Calculated properties

Crystal, Case, Functional, Remark, Thermodynamic threshold (T = 0 K) [eV]
gas-phase dissociative ionization e⁻ + Ir(Me-amd)(CO) → Ir(CO)⁺ + Me-amd + 2 e⁻, "Me-amd: N,N'-dimethylacetamidinato", B2GP-PLYP-D3(BJ)//ωB97X-D3(BJ), not checked against measurements, 12.53
gas-phase dissociative ionization e⁻ + Mg(vinyl)2 → Mg(vinyl)⁺ + C2H3 + 2 e⁻, -, CCSD(T)//ωB97X-D3(BJ), not checked against measurements, 9.80
"gas-phase dissociative electron attachment e⁻ + 1,3-C4H6 → CH2CHCHCH + H⁻", "parent molecule: 1,3-butadiene", CCSD(T)//ωB97X-D3(BJ), not checked against measurements, 4.04
"electron-induced cleavage of a free Ni(CO)3(N2) molecule into neutral Ni(CO)2(N2), the CO⁺ fragment ion and 2 outgoing electrons", -, PBE0-D3(BJ)//ωB97X-D3(BJ), not checked against measurements, 15.07
gas-phase dissociative ionization e⁻ + GeH(NMe2)2 → Ge(NMe2)2⁺ + H + 2 e⁻, -, r2SCAN-D4//ωB97X-D3(BJ), not checked against measurements, 8.56
reaction CHFBr2(g) + e⁻ → CFBr2⁺(g) + H(g) + 2e⁻, -, CCSD(T)//ωB97X-D3(BJ), -, 12.13
F⁻ + Sr channel in DEA to gaseous SrF, -, CCSD(T)//ωB97X-D3(BJ), not checked against measurements, 2.10
gas-phase ion-pair formation e⁻ + SbH2(vinyl) → SbH2⁻ + C2H3⁺ + e⁻, -, r2SCAN-D4//ωB97X-D3(BJ), not checked against measurements, 9.98
gas-phase ion-pair formation e⁻ + SnMe(NH2)2 → SnMe(NH2)⁺ + NH2⁻ + e⁻, -, CCSD(T)//ωB97X-D3(BJ), not checked against measurements, 8.94
polar dissociation of an isolated VO2F molecule to VO2⁺ and F⁻ by electron impact, -, ωB97M-V//ωB97X-D3(BJ), not checked against measurements, 10.96
the gas-phase ion-pair formation e⁻ + Zr(OH) → Zr⁺ + OH⁻ + e⁻, -, ωB97M-V//ωB97X-D3(BJ), not checked against measurements; an atom's spin-orbit lowering may be too small, 10.04
gas-phase ion-pair formation e⁻ + NiCl2(cod) → NiCl2⁻ + cod⁺ + e⁻, "cod: 1,5-cyclooctadiene", B2GP-PLYP-D3(BJ)//ωB97X-D3(BJ), not checked against measurements, 6.39
dissociative ionization of gaseous RhBr(CO)3 into Rh(CO)3 + Br⁺ + 2 e⁻ by electron impact, -, B2GP-PLYP-D3(BJ)//ωB97X-D3(BJ), not checked against measurements, 14.85
electron-induced heterolysis P(OH)2 → P(OH)⁺ + OH⁻ in the gas phase, -, ωB97M-V//ωB97X-D3(BJ), not checked against measurements, 10.71
electron-induced heterolysis HfCl3(OSiH3) → HfCl3⁺ + SiH3O⁻ in the gas phase, -, ωB97M-V//ωB97X-D3(BJ), not checked against measurements, 10.69
gas-phase ion-pair formation e⁻ + ScH(NHMe)2 → ScH(NHMe)⁻ + NHMe⁺ (rearranged) + e⁻, -, ωB97M-V//ωB97X-D3(BJ), not checked against measurements, 9.39